Simulation summary

aqueous cleavage of the Ge-O bond of GeH2(GeH3)-OH (a cluster model of germanium) by OH⁻, plus 3 explicit H2O, etchant conc. 1 M, proceeding associatively by ωB97M-V/C-PCM//B3LYP-D4 (remark: this method missed its lab check) -> free energy of the pre-reaction complex with respect to the isolated reactants at 25 °C 9.7 kJ/mol, G_rel of the Ge–O bond-forming, H-transfer transition state TS1 (25 °C, zero at separated reactants) 33.6 kJ/mol, ΔG(INT) vs. separated reactants (adduct, 25 °C) 23.9 kJ/mol, Gibbs free energy of TS2 (Ge–O bond cleavage with H transfer) relative to the separated reactants at 25 °C 35.6 kJ/mol, Gibbs free energy of the product complex relative to the separated reactants at 25 °C 9.8 kJ/mol
the aqueous oxidation of the Si-Si bond of SiH(OH)2-SiH3 (a cluster model of silicon) by H2O2 with F⁻, 3 further explicit waters, etchant at 1 mol/L, its parts already together, multistep oxidation by ωB97M-V/C-PCM//B3LYP-D4 (remark: this method missed its lab check) -> free energy of the pre-reaction complex with respect to the isolated reactants at 25 °C 1.7 kJ/mol, G_rel of the Si–O bond-forming, H-transfer transition state TS1 (25 °C, zero at separated reactants) 48.8 kJ/mol, ΔG(INT) vs. separated reactants (adduct, 25 °C) 40.9 kJ/mol, Gibbs free energy change from the free reactants to the second transition state (Si–O bond forms as the Si–Si and O–O bonds break, with 2 hydrogen transfers) at 25 °C 57.8 kJ/mol, Gibbs free energy of the product complex relative to the separated reactants at 25 °C -546.9 kJ/mol
the aqueous cleavage of the Si-Si bond of SiF2-Si on an edge of a ten-atom cage cut from silicon and capped with H, as on a (100) face (a cluster model of silicon) by HF with H3O⁺, 3 further explicit waters, etchant at 1 mol/L, its parts already together, associative path by PBE0-D3(BJ)/SMD//B3LYP-D4 (remark: this method missed its lab check) -> free energy of the pre-reaction complex with respect to the isolated reactants at 25 °C 33.8 kJ/mol, G_rel of the Si–F bond-forming, H-transfer transition state TS1 (25 °C, zero at separated reactants) 58.5 kJ/mol, free-energy difference at 25 °C (first intermediate, an adduct, minus separated reactants) 56.2 kJ/mol, G(INT2) − G(separated reactants) at 25 °C (bond broken, new group on the center) 100.8 kJ/mol, ΔG(TS3, 2 H transfers) vs. separated reactants at 25 °C 101.8 kJ/mol, Gibbs free energy of the product complex relative to the separated reactants at 25 °C -55.1 kJ/mol
Si-H cleavage step SiH₃-H + HF + H₃O⁺ in water, direct reaction with 1 M pre-associated etchant without forming an adduct, 3 extra explicit solvent waters by ωB97M-V/C-PCM//B3LYP-D4 (remark: this method missed its lab check) -> free energy of the pre-reaction complex with respect to the isolated reactants at 25 °C 35.6 kJ/mol, free energy barrier measured from the isolated reactants at 25 °C for forming Si–F and breaking Si–H with 3 H transfers 109.9 kJ/mol, Gibbs free energy of the product complex relative to the separated reactants at 25 °C -52.7 kJ/mol
the aqueous cleavage of the Ge-H bond of Ge(GeH3)3-H (a cluster model of germanium) by acid hydrolysis with H3O⁺, 3 further explicit waters, etchant at 1 mol/L, direct path with no adduct by r2SCAN-D4/SMD//B3LYP-D4 (remark: this method missed its lab check) -> free energy of the pre-reaction complex with respect to the isolated reactants at 25 °C 35.4 kJ/mol, free energy barrier measured from the isolated reactants at 25 °C for forming Ge–O and breaking Ge–H with 2 H transfers 134.6 kJ/mol, Gibbs free energy of the product complex relative to the separated reactants at 25 °C 30.2 kJ/mol
the aqueous cleavage of the Sn-O bond of Sn(OH)3-OSn(OH)3 (a cluster model of SnO2) by HF2⁻, 2 further explicit waters, etchant at 1 mol/L, a path on which the metal first binds the new group by PBE0-D3(BJ)/SMD//B3LYP-D4 (remark: this method missed its lab check; includes the metal's uptake of water; the metal may hold too few waters; forms with a further bridge, which can be much lower, were left out) -> free energy of the pre-reaction complex with respect to the isolated reactants at 25 °C -37.8 kJ/mol, G_rel of the Sn–F bond-forming, H-transfer transition state TS1 (25 °C, zero at separated reactants) -22.4 kJ/mol, ΔG of the first intermediate (bond unbroken, new non-aqua ligand on the metal) vs. separated reactants at 25 °C -81.6 kJ/mol, G(TS2) − ΣG(isolated reactants) for the Sn–F bond-forming step at 25 °C -64.9 kJ/mol, Gibbs free energy of the second intermediate (bond intact, new non-water ligand on the metal) relative to the separated reactants at 25 °C -123.5 kJ/mol, ΔG(TS3, Sn–O cleavage) vs. separated reactants at 25 °C -72.0 kJ/mol
the aqueous cleavage of the Ge-Ge bond of Ge(OGeH3)(GeH3)2-GeH3 (a cluster model of germanium under its native oxide) by HF, 3 further explicit waters, etchant at 1 mol/L, direct path with no adduct by LC-ωPBE-D3(BJ)/SMD//B3LYP-D4 (remark: this method missed its lab check) -> free energy of the pre-reaction complex with respect to the isolated reactants at 25 °C 13.5 kJ/mol, ΔG‡ relative to separated reactants at 25 °C (TS1: Ge–F forming, Ge–Ge breaking, H transfer) 155.7 kJ/mol, G(intermediate) − G(separated reactants) at 25 °C (bond broken, new group on the center) 136.2 kJ/mol, Gibbs free energy of the product complex relative to the separated reactants at 25 °C 7.6 kJ/mol
wet-etch reaction in which aqueous NH₂O⁻ breaks the Si-Si bond of silicon modeled as a SiH(SiH₃)F-SiH₃ cluster, plus 3 explicit H2O, etchant conc. 1 M, proceeding associatively by r2SCAN-D4/SMD//B3LYP-D4 (remark: this method missed its lab check) -> free energy of the pre-reaction complex with respect to the isolated reactants at 25 °C 21.8 kJ/mol, free-energy difference at 25 °C (first intermediate, an adduct, minus separated reactants) -33.8 kJ/mol, G(INT2) − G(separated reactants) at 25 °C (bond broken, new group on the center) 16.1 kJ/mol, TS3 free energy referenced to the free reactants (Si-O bond making, 25 °C) 25.0 kJ/mol, free-energy change for forming the third intermediate (cleaved bond, new group at the reaction centre) from the separated reactants at 25 °C 16.9 kJ/mol, Gibbs free energy of the product complex relative to the separated reactants at 25 °C -123.8 kJ/mol
H₂F₃⁻ pathway for Si–O cleavage of the SiO_xN_y model cluster Si(NH₂)₃-OSiH₃ in water, plus 3 explicit H2O, etchant conc. 1 M, proceeding associatively by r2SCAN-D4/SMD//B3LYP-D4 (remark: this method missed its lab check) -> free energy of the pre-reaction complex with respect to the isolated reactants at 25 °C -7.5 kJ/mol, G_rel of the Si–F bond-forming, H-transfer transition state TS1 (25 °C, zero at separated reactants) 15.7 kJ/mol, free-energy difference at 25 °C (first intermediate, an adduct, minus separated reactants) -48.7 kJ/mol, ΔG‡ of TS2 (2 H transfers) measured from the separated reactants at 25 °C -34.7 kJ/mol, ΔG(separated reactants → adduct Int2) at 25 °C -58.3 kJ/mol, Gibbs free energy of TS3 (Si–O bond formation with H transfer) relative to the separated reactants at 25 °C -14.4 kJ/mol
TiF₃-NH₂ + H2O reaction (aq, Ti–N cleavage, cluster model of oxidized Ti nitride surface), hydrolytic cleavage in neat water with 3 additional explicit waters by r2SCAN-D4/SMD//B3LYP-D4 (remark: this method missed its lab check; includes the metal's uptake of water; the metal may hold too few waters) -> free energy of the pre-reaction complex with respect to the isolated reactants at 25 °C -110.9 kJ/mol, Gibbs energy of activation Δ‡G from separated reactants (titanium–nitrogen bond cleavage, T = 25 °C) -64.9 kJ/mol, Gibbs free energy of the product complex relative to the separated reactants at 25 °C -113.1 kJ/mol
Si-H oxidation in Si(OSiH₃)₂(SiH₃)-H by H₂O₂ with HF in water (Si native oxide cluster model), 3 extra explicit H2O, preassociated etchant at 1 mol/L, multistep oxidation by ωB97M-V/SMD//B3LYP-D4 (remark: this method missed its lab check) -> free energy of the pre-reaction complex with respect to the isolated reactants at 25 °C 33.9 kJ/mol, ΔG(INT) vs. separated reactants (adduct, 25 °C) 68.6 kJ/mol, second transition-state free energy at 25 °C for oxygen–hydrogen bond formation with hydrogen transfer and cleavage of the Si–H and O–O bonds, referenced to infinitely separated reactants 130.0 kJ/mol, Gibbs free energy of the product complex relative to the separated reactants at 25 °C -434.4 kJ/mol
Si–N bond scission in SiF₃-N(CH₃)₂, a molecular model of SiCN, via acidic hydrolysis with H₃O⁺ in water, plus 3 explicit H2O, etchant conc. 1 M, proceeding associatively by LC-ωPBE-D3(BJ)/SMD//B3LYP-D4 (remark: this method missed its lab check) -> free energy of the pre-reaction complex with respect to the isolated reactants at 25 °C 40.8 kJ/mol, G_rel of the Si–O bond-forming, H-transfer transition state TS1 (25 °C, zero at separated reactants) 52.9 kJ/mol, ΔG(INT) vs. separated reactants (adduct, 25 °C) -36.6 kJ/mol, Gibbs free energy of TS2 (Si–N bond cleavage with H transfer) relative to the separated reactants at 25 °C 17.5 kJ/mol, Gibbs free energy of the product complex relative to the separated reactants at 25 °C -86.8 kJ/mol
aqueous oxidation of the Si-Si bond of SiF3-SiH2PH2 (a cluster model of phosphorus-doped silicon) by peracetic acid, 3 additional explicit water molecules, 1 M etchant, stepwise oxidation by ωB97M-V/C-PCM//B3LYP-D4 (remark: this method missed its lab check) -> free energy of the pre-reaction complex with respect to the isolated reactants at 25 °C 28.4 kJ/mol, G_rel of the Si–O bond-forming, H-transfer transition state TS1 (25 °C, zero at separated reactants) 41.9 kJ/mol, ΔG(INT) vs. separated reactants (adduct, 25 °C) 38.2 kJ/mol, relative Gibbs energy of transition state 2 (separated reactants = 0), formation of 2 Si–O bonds, cleavage of Si–Si and O–O, 25 °C 69.1 kJ/mol, Gibbs free energy of the product complex relative to the separated reactants at 25 °C -504.6 kJ/mol
the aqueous cleavage of the Si-H bond of SiH(OH)2-H by HF, 3 further explicit waters, etchant at 1 mol/L, associative path by ωB97M-V/C-PCM//B3LYP-D4 (remark: this method missed its lab check) -> free energy of the pre-reaction complex with respect to the isolated reactants at 25 °C 19.8 kJ/mol, Gibbs activation energy ΔG‡ of TS1 measured from the separate reactants (2 H transfers with formation of the Si-F bond, 25 °C) 61.3 kJ/mol, ΔG(INT) vs. separated reactants (adduct, 25 °C) 47.8 kJ/mol, free energy of the second transition state (Si–H bond breaking and hydrogen transfer) with respect to the isolated reactants at 25 °C 72.4 kJ/mol, Gibbs free energy of the product complex relative to the separated reactants at 25 °C -97.4 kJ/mol
reaction of the WO₃ model cluster WO₂(OH)-OWO₂OH with two molecules of HF in water that breaks the W–O bond, reactants plus 3 explicit H2O, preformed etchant complex conc. 1 M, incoming group attaches to the metal first by LC-ωPBE-D3(BJ)/SMD//B3LYP-D4 (remark: this method missed its lab check; includes the metal's uptake of water; the metal may hold too few waters; forms with a further bridge, which can be much lower, were left out) -> free energy of the pre-reaction complex with respect to the isolated reactants at 25 °C -12.8 kJ/mol, G_rel of the W–F bond-forming, H-transfer transition state TS1 (25 °C, zero at separated reactants) -6.9 kJ/mol, ΔG of the first intermediate (bond unbroken, new non-aqua ligand on the metal) vs. separated reactants at 25 °C -60.0 kJ/mol, TS2 free energy referenced to the free reactants (H-transfer step, T = 25 °C) -23.0 kJ/mol, Gibbs free energy of the second intermediate (bond intact, new non-water ligand on the metal) relative to the separated reactants at 25 °C -34.4 kJ/mol, ΔG(TS3, W–O cleavage) vs. separated reactants at 25 °C -8.3 kJ/mol
OH⁻ attack on a Ge(OH)₃-OGe(OH)₃ cluster representing GeO₂ with Ge–O bond rupture in aqueous medium, no extra explicit H2O, [etchant] = 1 M, associative mechanism by ωB97M-V/C-PCM//B3LYP-D4 (remark: this method missed its lab check; with so few waters the separated reactants lie too high, so the etchant seems too reactive) -> free energy of the pre-reaction complex with respect to the isolated reactants at 25 °C -92.6 kJ/mol, G_rel of the Ge–O bond-forming, H-transfer transition state TS1 (25 °C, zero at separated reactants) -74.0 kJ/mol, ΔG(INT) vs. separated reactants (adduct, 25 °C) -115.2 kJ/mol, Gibbs free energy of TS2 (Ge–O bond cleavage) relative to the separated reactants at 25 °C -84.8 kJ/mol, Gibbs free energy of the product complex relative to the separated reactants at 25 °C -83.4 kJ/mol
reaction in which aqueous acid, as H₃O⁺, hydrolyzes the Sn–N bond of a Sn(OH)₃-NHSn(OH)₃ cluster mimicking an oxidized tin nitride surface, 3 more waters included explicitly, 1 mol dm⁻³ etchant, proceeds by hydrolysis by ωB97M-V/C-PCM//B3LYP-D4 (remark: this method missed its lab check; includes the metal's uptake of water; the metal may hold too few waters; forms with a further bridge, which can be much lower, were left out) -> free energy of the pre-reaction complex with respect to the isolated reactants at 25 °C -115.7 kJ/mol, Gibbs free energy of the product complex relative to the separated reactants at 25 °C -143.1 kJ/mol
Si–O bond-breaking reaction in aqueous H₂F₃⁻ etching of strained SiO₂, modeled at Si(OH)₂-O in the ring cluster Si(OH)₂O(SiH₂O)₂, plus 3 explicit H2O, etchant conc. 1 M, proceeding associatively by PBE0-D3(BJ)/SMD//B3LYP-D4 (remark: this method missed its lab check) -> free energy of the pre-reaction complex with respect to the isolated reactants at 25 °C 6.8 kJ/mol, G_rel of the Si–F bond-forming, H-transfer transition state TS1 (25 °C, zero at separated reactants) 53.1 kJ/mol, ΔG(INT) vs. separated reactants (adduct, 25 °C) 30.0 kJ/mol, Gibbs free energy of TS2 (Si–O bond cleavage with H transfer) relative to the separated reactants at 25 °C 40.4 kJ/mol, Gibbs free energy of the product complex relative to the separated reactants at 25 °C -6.4 kJ/mol
aqueous Si-O bond cleavage of Si(OH)₂F-OH by HF plus HCl, with 3 extra water molecules treated explicitly, 1 mol L⁻¹ preassembled etchant, via an associative pathway by LC-ωPBE-D3(BJ)/SMD//B3LYP-D4 (remark: this method missed its lab check) -> free energy of the pre-reaction complex with respect to the isolated reactants at 25 °C 17.6 kJ/mol, G_rel of the Si–F bond-forming, H-transfer transition state TS1 (25 °C, zero at separated reactants) 48.9 kJ/mol, free-energy difference at 25 °C (first intermediate, an adduct, minus separated reactants) 29.2 kJ/mol, ΔG(separated reactants → adduct Int2) at 25 °C 15.1 kJ/mol, ΔG(TS3, Si–O cleavage) vs. separated reactants at 25 °C 23.5 kJ/mol, Gibbs free energy of the product complex relative to the separated reactants at 25 °C -1.1 kJ/mol
the aqueous cleavage of the Si-O bond of Si(NH2)2(OH)-OSiH3 (a cluster model of silicon oxynitride) by HO2⁻ (keeping its O-O bond), 3 further explicit waters, etchant at 1 mol/L, associative path by PBE0-D3(BJ)/SMD//B3LYP-D4 (remark: this method missed its lab check) -> free energy of the pre-reaction complex with respect to the isolated reactants at 25 °C -4.6 kJ/mol, G_rel of the Si–O bond-forming, H-transfer transition state TS1 (25 °C, zero at separated reactants) 45.4 kJ/mol, free-energy difference at 25 °C (first intermediate, an adduct, minus separated reactants) 10.2 kJ/mol, TS2 free energy referenced to the free reactants (H-transfer step, T = 25 °C) 20.8 kJ/mol, ΔG(separated reactants → adduct Int2) at 25 °C -5.1 kJ/mol, TS3 free energy referenced to the free reactants (Si-O bond making, 25 °C) 41.7 kJ/mol
reaction in which HCl cleaves the Nb–N bond of NbO(OH)₂-NHNbO(OH)₂, a model fragment of an oxidised niobium nitride surface, in an aqueous medium, reactants plus 3 explicit H2O, preformed etchant complex conc. 1 M, incoming group attaches to the metal first by PBE0-D3(BJ)/SMD//B3LYP-D4 (remark: this method missed its lab check; includes the metal's uptake of water; the metal may hold too few waters; forms with a further bridge, which can be much lower, were left out) -> free energy of the pre-reaction complex with respect to the isolated reactants at 25 °C -71.0 kJ/mol, ΔG(INT) relative to isolated reactants (bond unbroken, new metal-bound group other than H₂O, T = 25 °C) -75.2 kJ/mol, Gibbs free energy of TS2 (Nb–N bond cleavage with H transfer) relative to the separated reactants at 25 °C -44.1 kJ/mol, Gibbs free energy of the product complex relative to the separated reactants at 25 °C -121.9 kJ/mol
GeH(SiH₃)₂-H + ClO⁻ reaction (Ge-H oxidation in water, cluster model of SiGe), 3 additional explicit water molecules, 1 M etchant, single-step oxidation by PBE0-D3(BJ)/SMD//B3LYP-D4 (remark: this method missed its lab check) -> free energy of the pre-reaction complex with respect to the isolated reactants at 25 °C 31.2 kJ/mol, Gibbs energy of the transition state relative to the separated reactants (Ge-O forms, H-O forms, Ge-H breaks and O-Cl breaks, 25 °C) 102.0 kJ/mol, Gibbs free energy of the product complex relative to the separated reactants at 25 °C -304.2 kJ/mol
Y-O bond breaking by H₃PO₄(aq) in Y₂O₃ modeled as an Y(OH)₂(H₂O)-OY(OH)₂(H₂O) cluster, 3 additional explicit waters, etchant concentration 1 mol/L, via initial coordination of the entering group to the metal by r2SCAN-D4/SMD//B3LYP-D4 (remark: this method missed its lab check; includes the metal's uptake of water; the metal may hold too few waters; forms with a further bridge, which can be much lower, were left out) -> free energy of the pre-reaction complex with respect to the isolated reactants at 25 °C -144.2 kJ/mol, ΔG of the first intermediate (bond unbroken, new non-aqua ligand on the metal) vs. separated reactants at 25 °C -170.9 kJ/mol, Gibbs free energy of the product complex relative to the separated reactants at 25 °C -151.9 kJ/mol
oxidation of the Si-Ge bond in the SiGe cluster model Si(OH)₂F-GeH₃ by aqueous peracetic acid, 3 additional explicit water molecules, 1 M etchant, stepwise oxidation by ωB97M-V/SMD//B3LYP-D4 (remark: this method missed its lab check) -> free energy of the pre-reaction complex with respect to the isolated reactants at 25 °C 17.7 kJ/mol, G_rel of the Si–O bond-forming, H-transfer transition state TS1 (25 °C, zero at separated reactants) 49.6 kJ/mol, ΔG(INT) vs. separated reactants (adduct, 25 °C) 47.9 kJ/mol, ΔG‡ of TS2 measured from the separated reactants at 25 °C (Ge–O formation with Si–Ge and O–O scission and H transfer) 68.2 kJ/mol, Gibbs free energy of the product complex relative to the separated reactants at 25 °C -461.4 kJ/mol